Simulation summary

Compound & Space group & Method & Result \\
\hline
monoclinic Sr$_2$AgGaN & No. 11 & r2SCAN & states at the Fermi level per eV per atom of its element (Sr 4d) 0.45; states at the Fermi level per eV per atom of its element (Ag 4d) 0.032; states at the Fermi level per eV per atom of its element (Ga 4s) 0.078; states at the Fermi level per eV per atom of its element (Ga 4p) 0.47; states at the Fermi level per eV per atom of its element (N 2p) 0.22 \\
rhombohedral Pa$_2$Os$_3$Si & No. 166 & r2SCAN & states at the Fermi level per eV per atom of its element (Pa 6d) 0.39; states at the Fermi level per eV per atom of its element (Pa 5f) 1.17; states at the Fermi level per eV per atom of its element (Os 5d) 0.67; states at the Fermi level per eV per atom of its element (Si 3p) 0.18 \\
tetragonal CrMn$_2$SnN & No. 123 & r2SCAN & states at the Fermi level per eV per atom of its element (Cr 3d) 0.32; states at the Fermi level per eV per atom of its element (Mn 3d) 0.33; states at the Fermi level per eV per atom of its element (Sn 5s) 0.033; states at the Fermi level per eV per atom of its element (Sn 5p) 0.27; states at the Fermi level per eV per atom of its element (N 2p) 0.063 \\
Ca2Au2In & P4/mbm & r2SCAN & states at the Fermi level per eV per atom of its element (Ca 3d) 0.43; states at the Fermi level per eV per atom of its element (Au 5d) 0.058; states at the Fermi level per eV per atom of its element (In 5s) 0.045; states at the Fermi level per eV per atom of its element (In 5p) 0.93 \\
orthorhombic Nb$_5$Ir & No. 65 & r2SCAN & states at the Fermi level per eV per atom of its element (Nb 4d) 0.47; states at the Fermi level per eV per atom of its element (Ir 5d) 0.26 \\
monoclinic Na$_3$PuTi$_2$Te$_6$ & No. 12 & r2SCAN+rVV10 & states at the Fermi level per eV per atom of its element (Pu 6d) 0.016; states at the Fermi level per eV per atom of its element (Pu 5f) 0.29; states at the Fermi level per eV per atom of its element (Ti 3d) 0.11; states at the Fermi level per eV per atom of its element (Te 5s) 0.00; states at the Fermi level per eV per atom of its element (Te 5p) 0.015 \\
cubic Ba$_4$SrPa$_3$O$_{12}$ & No. 229 & r2SCAN & states at the Fermi level per eV per atom of its element (Ba 5d) 0.14; states at the Fermi level per eV per atom of its element (Sr 4d) 0.003; states at the Fermi level per eV per atom of its element (Pa 6d) 0.004; states at the Fermi level per eV per atom of its element (Pa 5f) 4.17; states at the Fermi level per eV per atom of its element (O 2p) 0.003 \\
cubic ScAl$_7$ & No. 225 & r2SCAN & states at the Fermi level per eV per atom of its element (Sc 3d) 0.62; states at the Fermi level per eV per atom of its element (Al 3p) 0.28 \\
Pt8Ga3Ge & Pm & r2SCAN & states at the Fermi level per eV per atom of its element (Pt 5d) 0.30; states at the Fermi level per eV per atom of its element (Ga 4s) 0.039; states at the Fermi level per eV per atom of its element (Ga 4p) 0.21; states at the Fermi level per eV per atom of its element (Ge 4s) 0.045; states at the Fermi level per eV per atom of its element (Ge 4p) 0.24 \\
monoclinic Y$_6$PdP$_2$Se$_3$ & No. 12 & r2SCAN & states at the Fermi level per eV per atom of its element (Y 4d) 0.75; states at the Fermi level per eV per atom of its element (Pd 4d) 0.10; states at the Fermi level per eV per atom of its element (P 3p) 0.070; states at the Fermi level per eV per atom of its element (Se 4p) 0.075 \\
cubic Ti$_4$Rh$_7$Si$_6$ & No. 229 & r2SCAN & states at the Fermi level per eV per atom of its element (Ti 3d) 0.80; states at the Fermi level per eV per atom of its element (Rh 4d) 0.26; states at the Fermi level per eV per atom of its element (Si 3p) 0.081 \\
hexagonal TiReSi & No. 189 & r2SCAN & states at the Fermi level per eV per atom of its element (Ti 3d) 0.26; states at the Fermi level per eV per atom of its element (Re 5d) 0.27; states at the Fermi level per eV per atom of its element (Si 3p) 0.054 \\
hexagonal LaPdZn & No. 189 & r2SCAN & states at the Fermi level per eV per atom of its element (La 5d) 1.01; states at the Fermi level per eV per atom of its element (La 4f) 0.14; states at the Fermi level per eV per atom of its element (Pd 4d) 0.13; states at the Fermi level per eV per atom of its element (Zn 3d) 0.007 \\
tetragonal TaMn$_3$Rh$_4$ & No. 123 & r2SCAN & states at the Fermi level per eV per atom of its element (Ta 5d) 0.30; states at the Fermi level per eV per atom of its element (Mn 3d) 0.10; states at the Fermi level per eV per atom of its element (Rh 4d) 0.13 \\
tetragonal TiPd$_6$Au & No. 123 & r2SCAN & states at the Fermi level per eV per atom of its element (Ti 3d) 0.47; states at the Fermi level per eV per atom of its element (Pd 4d) 0.65; states at the Fermi level per eV per atom of its element (Au 5d) 0.18 \\
CeEu2Si4 & Immm & r2SCAN & states at the Fermi level per eV per atom of its element (Ce 5d) 0.27; states at the Fermi level per eV per atom of its element (Ce 4f) 1.42; states at the Fermi level per eV per atom of its element (Eu 5d) 0.51; states at the Fermi level per eV per atom of its element (Eu 4f) 0.67; states at the Fermi level per eV per atom of its element (Si 3p) 0.16 \\
cubic Ta$_6$RhAu & No. 200 & r2SCAN & states at the Fermi level per eV per atom of its element (Ta 5d) 0.84; states at the Fermi level per eV per atom of its element (Rh 4d) 0.39; states at the Fermi level per eV per atom of its element (Au 5d) 0.22 \\
MgPd2Ga & Cmcm & r2SCAN & states at the Fermi level per eV per atom of its element (Pd 4d) 0.24; states at the Fermi level per eV per atom of its element (Ga 4s) 0.091; states at the Fermi level per eV per atom of its element (Ga 4p) 0.48 \\
tetragonal Sr$_2$Ta$_5$O$_9$ & No. 123 & r2SCAN & states at the Fermi level per eV per atom of its element (Sr 4d) 0.023; states at the Fermi level per eV per atom of its element (Ta 5d) 0.34; states at the Fermi level per eV per atom of its element (O 2p) 0.026 \\
MgCu2-type TmAl$_2$ & - & r2SCAN & states at the Fermi level per eV per atom of its element (Tm 5d) 1.01; states at the Fermi level per eV per atom of its element (Al 3p) 0.32 \\
tetragonal VNi$_2$Pt & No. 139 & r2SCAN & states at the Fermi level per eV per atom of its element (V 3d) 1.00; states at the Fermi level per eV per atom of its element (Ni 3d) 0.52; states at the Fermi level per eV per atom of its element (Pt 5d) 0.34 \\
orthorhombic Ba$_2$ZnGe$_3$ & No. 69 & r2SCAN & states at the Fermi level per eV per atom of its element (Ba 5d) 0.73; states at the Fermi level per eV per atom of its element (Zn 3d) 0.013; states at the Fermi level per eV per atom of its element (Ge 4s) 0.043; states at the Fermi level per eV per atom of its element (Ge 4p) 0.32 \\
tetragonal YCuZnGe$_2$ & No. 119 & r2SCAN & states at the Fermi level per eV per atom of its element (Y 4d) 1.00; states at the Fermi level per eV per atom of its element (Cu 3d) 0.15; states at the Fermi level per eV per atom of its element (Zn 3d) 0.019; states at the Fermi level per eV per atom of its element (Ge 4s) 0.14; states at the Fermi level per eV per atom of its element (Ge 4p) 0.31 \\
cubic TiCoZnAl & No. 216 & r2SCAN & states at the Fermi level per eV per atom of its element (Ti 3d) 0.11; states at the Fermi level per eV per atom of its element (Co 3d) 0.18; states at the Fermi level per eV per atom of its element (Zn 3d) 0.004; states at the Fermi level per eV per atom of its element (Al 3p) 0.039 \\
CaMnCoP2 & I-4m2 & r2SCAN & states at the Fermi level per eV per atom of its element (Ca 3d) 0.18; states at the Fermi level per eV per atom of its element (Mn 3d) 0.49; states at the Fermi level per eV per atom of its element (Co 3d) 0.44; states at the Fermi level per eV per atom of its element (P 3p) 0.14 \\
SrPd4Si4 & P42/nmc & r2SCAN & states at the Fermi level per eV per atom of its element (Sr 4d) 0.30; states at the Fermi level per eV per atom of its element (Pd 4d) 0.20; states at the Fermi level per eV per atom of its element (Si 3p) 0.31 \\
tetragonal CrAu$_4$ & No. 87 & r2SCAN & states at the Fermi level per eV per atom of its element (Cr 3d) 0.40; states at the Fermi level per eV per atom of its element (Au 5d) 0.056 \\
cubic VCr$_2$Mn & No. 216 & r2SCAN & states at the Fermi level per eV per atom of its element (V 3d) 0.092; states at the Fermi level per eV per atom of its element (Cr 3d) 0.12; states at the Fermi level per eV per atom of its element (Mn 3d) 0.19 \\
tetragonal La$_5$IrIn & No. 123 & r2SCAN & states at the Fermi level per eV per atom of its element (La 5d) 1.12; states at the Fermi level per eV per atom of its element (La 4f) 0.14; states at the Fermi level per eV per atom of its element (Ir 5d) 0.34; states at the Fermi level per eV per atom of its element (In 5s) 0.008; states at the Fermi level per eV per atom of its element (In 5p) 0.33 \\
trigonal TiRhZn & No. 164 & r2SCAN & states at the Fermi level per eV per atom of its element (Ti 3d) 0.59; states at the Fermi level per eV per atom of its element (Rh 4d) 0.43; states at the Fermi level per eV per atom of its element (Zn 3d) 0.006 \\
CaIn4SnSe8 & R3m & r2SCAN+rVV10 & states at the Fermi level per eV per atom of its element (Ca 3d) 0.11; states at the Fermi level per eV per atom of its element (In 5s) 0.066; states at the Fermi level per eV per atom of its element (In 5p) 0.040; states at the Fermi level per eV per atom of its element (Sn 5s) 0.90; states at the Fermi level per eV per atom of its element (Sn 5p) 0.033; states at the Fermi level per eV per atom of its element (Se 4p) 0.26 \\
La2Pd2Pt4P & I4/mmm & r2SCAN & states at the Fermi level per eV per atom of its element (La 5d) 0.33; states at the Fermi level per eV per atom of its element (La 4f) 0.046; states at the Fermi level per eV per atom of its element (Pd 4d) 0.17; states at the Fermi level per eV per atom of its element (Pt 5d) 0.24; states at the Fermi level per eV per atom of its element (P 3p) 0.16 \\